compound; symmetry; theory; result
ScTi5Rh6; Cmmm; r²SCAN; "scandium 3d occupation number per atom 1.8; centre of gravity of the occupied Sc 3d states with respect to the Fermi energy -2.64 eV; titanium 3d occupation number per atom 2.7; centre of gravity of the occupied Ti 3d states with respect to the Fermi energy -2.62 eV; rhodium 4d occupation number per atom 8.3; centre of gravity of the occupied Rh 4d states with respect to the Fermi energy -3.35 eV"
Y6Ir2Sn; Immm; r²SCAN; "distance between nearest iridium atoms 2.61 Å; Y–Ir nearest-neighbor distance 2.74 Å; Y–Sn nearest-neighbor distance 3.16 Å"